First-principles data

Calculations on Ag5Cu3 (space group R-3m) with EAM (force field) yield a shear modulus (Hill average) of 37.84 GPa, a Young's modulus (Hill average) of 102.5 GPa, an elastic constant C11 of 181.4 GPa, an elastic constant C12 of 91.15 GPa, an elastic constant C13 of 80.67 GPa and an elastic constant C33 of 193.4 GPa.
With MACE-MPA-0+D3(BJ) (machine-learned potential), we obtain for ordered HfS1.75Se0.25 (space group Cm) a lowest optical phonon at the zone centre (negative if imaginary) of 41.92 cm⁻¹.
With BEEF-vdW, we obtain for Mn2Fe2CoPd2Ni (space group Fmmm) a net moment of 1.9 μB/atom.
Calculations on Hg3SeTe2 (100) (space group I-4m2) (6.8 Å film) with PBEsol yield a mean distance to the nearest neighbour of 2.706 Å, a distance between the film's outermost nuclei of 5.044 Å and a shortest distance between two atoms of 2.621 Å.
With r²SCAN+rVV10, we obtain for Au substituting for Zn in Mg2IrZn2 (space group C2/c) (1 in 12) a density of states within about 0.4 eV of the Fermi level of 0.316 states/eV per atom.
Calculations on a neutral C interstitial in PtAgCuAl9 (space group P4mm) (48-atom cell, from the pure elements) with SevenNet-l3i5 (machine-learned potential) yield a defect formation energy of 0.8 eV.
With PBEsol, we obtain for a (001) slab of Mo (molybdenum) (about 8 Å thick, with W for the outermost Mo) a density of states within about 0.2 eV of the Fermi level of 0.905 states/eV per atom.
Calculations on WMo3S2Te6 (space group Pm) with r²SCAN+D3(BJ) yield a lattice constant a of 6.198 Å, a lattice constant b of 3.394 Å and a lattice constant c of 13.61 Å.
Calculations on In7N2PAs4 (space group Imm2) with r²SCAN+D3(BJ) yield an energy of formation of -0.2 eV/atom.
With r²SCAN, we obtain for the (10-10) surface of Ra2SrPo3 (space group P-3m1) (4.4 Å film) an electron affinity of 3.9 eV.
With rev-vdW-DF2, we obtain for the Ba_Sr defect (next to 16 In) in Sr2AuIn7 (space group Cmm2) (1 in 6) a density of states within about 0.4 eV of the Fermi level of 0.319 states/eV per atom.
Calculations on BaPtAl2 (001) (space group Cmcm) (7.3 Å film) with PET-OMAD-S (machine-learned potential) yield a surface energy of 1.0 J/m2.
Calculations on Ca3In4Ge2 (space group P31m) with r²SCAN yield a lattice constant a of 7.605 Å and a lattice constant c of 4.538 Å.
With HSE06, we obtain for MoSi2 (molybdenum disilicide) (space group Pnma) a density of states within about 0.4 eV of the Fermi level of 0.060 states/eV per atom.
Calculations on the Sb_Bi defect in a sheet of MgZnBi (1 in 8) with HSE06 yield a calculated gap between filled and empty levels of 0.000 eV.
With r²SCAN+rVV10, we obtain for Ca3NiAl3Si2 (10-10) (space group P-62m) (5.9 Å film) a calculated band gap of 0.0 eV.
With HSE06, we obtain for TiPd2Zn3 (110) (space group P4mm) (6.7 Å film) (remark: doubtful) a work function of 4.4 eV.
Calculations on hexagonal iron germanide (10-11) (space group P6/mmm) (10.6 Å film) with HSE06 yield a net moment of 1.2 μB/atom.
Calculations on the W_Al defect in Ti3AlC (space group R-3m) (1 in 7) with PBEsol yield a substitution energy of 1.9 eV.
With PET-MAD-S 1.6 (machine-learned potential), we obtain for Mg2Zn3SSe4 (space group P1) a transverse speed of sound in a polycrystal of 2.422 km/s and an elastic Debye temperature of 282.0 K.
With HSE06, we obtain for RhNiP (10-10) (space group P-62m) (10.2 Å film) a work function of 4.9 eV.
With r²SCAN, we obtain for AlB2-type yttrium disilicide (10-11) (7.8 Å film) a calculated band gap of 0.0 eV. In the lab, bulk YSi2 (phase not stated) shows a band gap of 0 eV (metallic, no gap).
With HSE06, we obtain for Mo substituting for Nb (site 2 of 4) in VNb4O12 (space group P1) (1 in 8) a calculated widest gap near the Fermi level of 2.176 eV, a calculated gap between filled and empty levels of 2.176 eV, a net spin moment of the cell of 3 μB and a largest spin moment on one atom of 1.579 μB.
With HSE12s, we obtain for YScZnIn (110) (space group F-43m) (5.0 Å film) a work function of 3.5 eV.